1. the gas-phase protolysis Ru(C2H5)Cp(CO)2 + HBr → RuCpBr(CO)2 + C2H6: PW6B95-D3(BJ)//ωB97X-D3(BJ) (remark: the same calculation in ωB97M-V missed its lab check on activation energies) 298 K enthalpy of the transition structure for elementary step 1 of 2 on the singlet PES relative to infinitely separated reactants 63.2 kJ/mol